According to r2SCAN+U, orthorhombic VO (Pmmn) (T/K = 600) has a Λ_median of heat-carrying phonons of 30 nm, a median phonon group velocity (heat-carrying modes) of 3.6 km/s and a median heat-carrier lifetime of 6.5 ps.